- Ra2UZrO6 (Fm-3m): r2SCAN+U energy separation to the next valence band of the same spin 0.40 eV
- Ni2FeTe2 (P21/m): r2SCAN meta-GGA Ni 3d projected DOS at the Fermi level (states/eV per Ni atom) 0.50, Fe 3d projected DOS at the Fermi level (states/eV per Fe atom) 0.48, Te 5s projected DOS at the Fermi level (states/eV per Te atom) 0.015, Te 5p projected DOS at the Fermi level (states/eV per Te atom) 0.28
- monoclinic Y$_2$Ag$_3$SbSe$_6$ (#12): r2SCAN meta-GGA energy above the convex hull 39 meV per atom, atomization energy per atom 3.88 eV/atom, ρ 6.31 g/cm3, formation enthalpy with spin-orbit coupling -0.993 eV/atom
- triclinic C$_9$H$_{14}$Cl$_4$ (#2): r2SCAN+rVV10 conduction-band density-of-states effective mass 4.2 mₑ, effective density of states in the conduction band at 300 K 2.2e+20 per cm³, gap to the next-higher conduction band 0.03 eV, hole eff. mass 22 mₑ, valence-band density-of-states effective mass 13 mₑ, N$_V$ (300 K) 1.2e+21 per cm³